First-principles data

PBEsol ΔSCF on r2SCAN+rVV10 geometries gives an O atom (in C2H5Cl2HfO2; bonded to C and Hf; accepting an H bond from O) of the adsorbed product of the step O-HfCl3* + glycol → O-HfCl2(OCH2CH2OH)* + HCl (earlier: HfCl4 binds at O-H and loses Cl as HCl) on α-cristobalite SiO2(101) surface with 4.9 single silanol groups per nm² (0.61 nm⁻² coverage) (remark: not checked against measurements; the product may have lower forms) a core-level O 1s binding-energy shift (relative to O bonded to H and C in gaseous glycol, the mean over its unlike such atoms) of -1.39 eV. HSE06 ΔSCF gives an O atom (bonded to 1 Si at 1.64 Å and 2 Hf at 2.11 to 2.20 Å; at the SiO2/HfO2 interface nearest the channel's lower face) in a stack of HfO2/SiO2 on Si(110) (remark: atoms' shifts narrowly missed their lab check; one small model of the interface) an O 1s BE shift (vs. mean line inside the a-SiO2 on top of the channel) of -0.43 eV. HSE06 ΔSCF on r2SCAN geometries predicts that an O atom (of a hydroxyl; neighbours In at 2.20 Å (which has 6 O), In at 2.23 Å (6 O), In at 2.29 Å (6 O); H at 0.995 Å; 1.0 Å from the defect) at interstitial H (charge +1; as a hydroxyl; nearest metals In at 2.6 Å, In at 2.7 Å, In at 2.7 Å, In at 2.8 Å and In at 3.0 Å) in amorphous indium zinc oxide with an atomic In:Zn ratio of 5:1 (remark: a learned potential made the glass; without the cell's charged background, about 0.2 eV higher per unit of positive charge) has a ΔBE(O 1s) relative to the O mean in the defect-free film of 1.93 eV. HSE06 ΔSCF on r2SCAN+rVV10 geometries predicts that an O atom (bonded to C, and to Si of the surface) of intact adsorbed HCHO on bare Si(100) in the p(2×2) buckled-dimer reconstruction (0.85 nm⁻² coverage) (remark: not checked against measurements) has a ΔE_B(O 1s) relative to C-bonded O in HCHO gas of -3.29 eV. r2SCAN ΔSCF on HSE06 geometries gives an O atom (bonded to 2 Al at 1.71 to 1.76 Å with an angle of 128°; 3.6 Å from the defect's centre; 3.6 Å into the amorphous Al2O3 from the interface) at an O vacancy (charge -2; 4.4 Å into the amorphous Al2O3 from the interface) in a stack of amorphous Al2O3 on an amorphous SiO2 substrate (remark: atoms' shifts narrowly missed their lab check; one small model of the interface; includes a wider rearrangement of the stack) an O 1s chemical shift from the average binding energy in the bulk-like region of the amorphous Al2O3 in the absence of the defect of -2.36 eV. r2SCAN ΔSCF predicts that an O atom (neighbours Ga at 1.91 Å (which has 4 O), In at 2.08 Å (5 O), Zn at 2.19 Å (4 O), In at 2.38 Å (3 O); 2.98 Å from the defect) at an O vacancy holding one H (charge -1; as H on metal; the missing O was bonded to 3 In and 1 Zn; nearest metals In at 2.1 Å, Zn at 2.3 Å, In at 2.5 Å, In at 2.8 Å and Ga at 3.0 Å) in non-crystalline InGaZnO4 (remark: not checked against measurements; a learned potential made the glass; it may ionize in a larger cell; metals trap two of the electrons, and in HSE06 such forms are almost never as stable as charge +1; includes a lasting rearrangement of the glass; without the cell's charged background, about 0.2 eV higher per unit of positive charge) has a ΔBE(O 1s) relative to the O mean in the defect-free film of 0.59 eV. HSE06 ΔSCF on r2SCAN geometries predicts that an O atom (neighbours Ga at 1.84 Å (which has 4 O), Ga at 1.86 Å (4 O), Zn at 1.90 Å (4 O); 2.65 Å from the defect) at an O vacancy holding one H (charge +1; as H on metal; the missing O was bonded to 3 Ga; nearest metals Ga at 1.7 Å, Ga at 2.7 Å, Zn at 3.2 Å, Ga at 3.3 Å and Zn at 3.5 Å) in amorphous multicomponent oxide with In, Ga and Zn cations in a mole ratio of 1:2:1 (remark: not checked against measurements; a learned potential made the glass; without the cell's charged background, about 0.2 eV higher per unit of positive charge) has a ΔBE(O 1s) relative to the O mean in the defect-free film of 0.55 eV. HSE06 ΔSCF on r2SCAN+rVV10 geometries gives an O atom (in C3H5O2; bonded to C; accepting 2 H bonds from O) of reacted EtCOOH (split into C3H5O2 (on Zr) and H (on O)) on surface-hydroxylated m-ZrO2(-111) (4.5 OH_br/nm²) (0.75 nm⁻² coverage) (remark: not checked against measurements; other products may be lower) a core-level O 1s binding-energy shift (relative to O bonded to C in gaseous EtCOOH) of -1.79 eV. PBEsol ΔSCF on r2SCAN+rVV10 geometries gives an O atom (bonded to H and C, and to Si of the surface) of intact adsorbed MeOH on bare, unpassivated NiSi(010) (space group No. 62, Pnma setting, b shortest) (0.89 nm⁻² coverage) (remark: not checked against measurements; the thin slab distorts; the surface is metastable, as it has a lower form) a core-level O 1s binding-energy shift (relative to O bonded to H and C in gaseous MeOH, after adding the adsorbate-free surface's work function) of -0.37 eV. LAK ΔSCF on r2SCAN geometries predicts that a hydroxyl's O at interstitial H (charge +1) in amorphous gallium zinc oxide with an atomic Ga:Zn ratio of 2:1 (remark: a learned potential made the glass; without the cell's charged background, about 0.2 eV higher per unit of positive charge; some sites include a lasting rearrangement of the glass) has an avg. ΔBE(O 1s) (6 sites, vs. mean O BE of the defect-free film) of 1.39 eV, a lowest of 6 site-resolved oxygen 1s binding-energy shifts, with the oxygen mean in the defect-free film taken as zero of 1.04 eV and a ΔBE(O 1s) relative to the O mean in the defect-free film (max of 6 sites) of 1.89 eV. r2SCAN ΔSCF on r2SCAN+rVV10 geometries predicts that an O atom (bonded to Ti of the surface) of reacted N2O (split into N2 (with no bond to the surface) and O (on Ti)) on TiN(111), with a full layer of O in the places of the next N, and H on one O in three (coverage 1.08 per nm²) (remark: not checked against measurements; an idealized termination; other products may be lower) has an O 1s BE shift (after adding the work function of the surface without adsorbates, reference: O attached to N in N2O vapor) of -9.13 eV, a ΔBE_initial(O 1s) vs. O bonded to N in N2O(g), with Φ of the adsorbate-free surface added of -4.78 eV and a final-state term of ΔBE(O 1s) vs. O bonded to N in gas-phase N2O, after adding the work function Φ of the adsorbate-free surface of -4.35 eV. PBEsol ΔSCF on r2SCAN geometries gives Si on Hf's site next to interstitial O in monoclinic HfO2 in P21/c (charge 0, on the O site with 4 Hf at 2.14 to 2.25 Å, atom: O with 3 Hf at 2.03 to 2.07 Å and 1 O at 2.28 Å, 2.3 Å from the defect) (remark: such values missed their lab check) an O 1s BE shift referenced to the same crystallographic site in the pristine host of -0.70 eV and an O 1s core-level binding energy shift relative to the average over O sites in the perfect crystal of -0.47 eV. r2SCAN ΔSCF gives an O atom (neighbours Zn at 1.99 Å (which has 4 O), In at 2.13 Å (5 O), In at 2.15 Å (5 O), In at 2.19 Å (5 O); 2.43 Å from the defect) at an O vacancy holding one H (charge +1; as H on metal; the missing O was bonded to 3 In and 1 Zn; nearest metals In at 2.0 Å, In at 2.4 Å, In at 2.5 Å, Zn at 2.9 Å and In at 3.4 Å) in amorphous multicomponent oxide with In, Ga and Zn cations in a mole ratio of 5:1:3 (remark: not checked against measurements; a learned potential made the glass; the structure isn't a minimum in HSE06; without the cell's charged background, about 0.2 eV higher per unit of positive charge) a ΔBE(O 1s) relative to the O mean in the defect-free film of 0.18 eV. HSE06 ΔSCF on r2SCAN geometries gives a substitutional sulfur impurity at the oxygen site (S_O) in HfZrO4 in #7 (polar orthorhombic phase, Hf and Zr in alternate (001) planes, charge 0, on the O site with 2 Hf at 2.04 to 2.14 Å and 1 Zr at 2.17 Å, atom: O with 2 Hf at 2.07 to 2.14 Å and 2 Zr at 2.20 to 2.29 Å, 4.2 Å from the defect) (remark: such values missed their lab check) an O 1s BE shift referenced to the same crystallographic site in the pristine host of 0.23 eV and an O 1s core-level binding energy shift relative to the average over O sites in the perfect crystal of 0.47 eV. LAK ΔSCF on r2SCAN geometries predicts that the O atom (of those within 4 Å) whose 1s level changes most at an O vacancy (charge 0) in amorphous gallium zinc oxide with an atomic Ga:Zn ratio of 5:1 (remark: not checked against measurements; a learned potential made the glass) has an avg. ΔBE(O 1s) (7 sites, vs. mean O BE of the defect-free film) of -0.63 eV, a lowest of 7 site-resolved oxygen 1s binding-energy shifts, with the oxygen mean in the defect-free film taken as zero of -1.39 eV, a ΔBE(O 1s) relative to the O mean in the defect-free film (max of 7 sites) of -0.06 eV and a 1σ scatter in ΔE_B(O 1s) over 7 sites of 0.54 eV. LAK ΔSCF on r2SCAN geometries predicts that an O atom (of a hydroxyl; neighbours Zn at 2.06 Å (which has 4 O), Zn at 2.21 Å (4 O), Zn at 2.30 Å (5 O); H at 0.973 Å; 0.97 Å from the defect) at interstitial H (charge +1; as a hydroxyl; nearest metals Zn at 2.5 Å, Zn at 2.5 Å, Zn at 2.7 Å, Zn at 2.9 Å and Zn at 3.2 Å) in amorphous gallium zinc oxide with an atomic Ga:Zn ratio of 1:2 (remark: a learned potential made the glass; includes a lasting rearrangement of the glass; without the cell's charged background, about 0.2 eV higher per unit of positive charge) has a ΔBE(O 1s) relative to the O mean in the defect-free film of 1.16 eV. HSE06 ΔSCF predicts that an O atom (bonded to 1 Al at 1.81 Å, 1 Ga at 1.89 Å and 1 Zn at 1.95 Å; 3.0 Å from the defect's centre; 0.2 Å into the amorphous InGa3Zn2O8 from the interface) at interstitial H (charge +1; 0.7 Å into the amorphous InGa3Zn2O8 from the interface) in a stack of amorphous Al2O3 on an amorphous InGa3Zn2O8 substrate (remark: atoms' shifts narrowly missed their lab check; one small model of the interface; includes a wider rearrangement of the stack) has an O 1s chemical shift from the average binding energy in the bulk-like region of the amorphous InGa3Zn2O8 in the absence of the defect of 1.01 eV. PBEsol ΔSCF on r2SCAN geometries gives an O atom (bonded to 3 Al at 1.77 to 1.87 Å; 4.7 Å into the amorphous Al2O3 from the electrode's outer plane) in a stack of Mo(110)/a-Al2O3/Mo(110) stack with 6.2 extra O atoms per nm² (remark: atoms' shifts narrowly missed their lab check; one small model of the interface; the stack has a lower, rebuilt form; the shift's zero is unsure by a few tenths of an eV) a ΔE_B(O 1s) relative to the a-Al2O3 average taken 3–5.5 Å from the metal electrode of 0.06 eV, an O 1s BE shift excluding final-state screening, referenced to the mean line of the amorphous Al2O3 region 3 to 5.5 Å from the metal of 0.00 eV and a final-state screening component of the O 1s XPS shift relative to the mean line 3–5.5 Å into the amorphous Al2O3 from the metal of 0.06 eV. RPBE ΔSCF on r2SCAN+rVV10 geometries gives an O atom (bonded to H and O, and to Cu of the surface) of intact adsorbed H2O2 on adsorbate-free Cu (111) facet (1.14 nm⁻² coverage) (remark: not checked against measurements; at best metastable, as a reacted form is lower) an O 1s binding energy shift vs. O bound to H and O in gaseous H2O2, after adding the work function of the adsorbate-free surface of -3.28 eV. r2SCAN ΔSCF on HSE06 geometries gives an O atom (bonded to 2 Si at 1.60 to 1.63 Å with an angle of 139°; 2.0 Å into the amorphous SiO2 from the interface) in a stack of orthorhombic Hf0.5Zr0.5O2(100)/amorphous SiO2 stack (remark: atoms' shifts narrowly missed their lab check; one small model of the interface; the alloy is an ordered stand-in; includes this model's interface dipole) a ΔE_B(O 1s) relative to the average in the orthorhombic Hf0.5Zr0.5O2 interior of 1.14 eV. r2SCAN ΔSCF predicts that an O atom (neighbours Ga at 1.87 Å (which has 4 O), Zn at 1.97 Å (4 O), In at 2.13 Å (5 O)) in amorphous In-Ga-Zn oxide (In:Ga:Zn = 3:1:2) (defect-free, quenched sample 5) (remark: not checked against measurements; a learned potential made the glass) has a ΔBE(O 1s) relative to the O mean in the defect-free film of -0.14 eV. r2SCAN ΔSCF predicts that an O atom (bonded to 1 Mg at 1.91 Å and 2 Hf at 2.00 to 2.04 Å; bonded to the added Mg; 4.2 Å into the amorphous HfO2 from the electrode's outer plane) at Mg on Hf's site (3.1 Å into the amorphous HfO2 from the electrode's outer plane) in a stack of metal-insulator-metal stack (amorphous HfO2, TiN(001) electrodes, O excess of 5.2 atoms/nm²) (remark: atoms' shifts narrowly missed their lab check; one small model of the interface; the stack has a lower, rebuilt form) has an E_B(O 1s, with defect) − E_B(O 1s, same atom without defect) of -0.46 eV. LAK ΔSCF on r2SCAN geometries predicts that an O atom (of a hydroxyl; neighbours Ga at 1.87 Å (which has 4 O), In at 2.17 Å (6 O); H at 1.016 Å; 1.02 Å from the defect) at interstitial H (charge +1; as a hydroxyl; nearest metals Ga at 2.3 Å, In at 2.5 Å, Ga at 2.7 Å, Ga at 2.8 Å and In at 3.1 Å) in amorphous indium gallium oxide with an atomic In:Ga ratio of 1:2 (remark: a learned potential made the glass; without the cell's charged background, about 0.2 eV higher per unit of positive charge) has a ΔBE(O 1s) relative to the O mean in the defect-free film of 1.29 eV. r2SCAN ΔSCF gives an O atom (of a hydroxyl; neighbours In at 2.17 Å (which has 5 O), In at 2.20 Å (6 O), In at 2.31 Å (6 O); H at 0.971 Å; 0.97 Å from the defect) at interstitial H (charge -1; as a hydroxyl; nearest metals In at 2.5 Å, In at 2.6 Å, In at 2.8 Å, In at 2.8 Å and Zn at 3.4 Å) in amorphous multicomponent oxide with In, Ga and Zn cations in a mole ratio of 10:1:1 (remark: a learned potential made the glass; it may ionize in a larger cell; metals trap two of the electrons, and in HSE06 such forms are almost never as stable as charge +1; without the cell's charged background, about 0.2 eV higher per unit of positive charge) a ΔBE(O 1s) relative to the O mean in the defect-free film of 1.98 eV.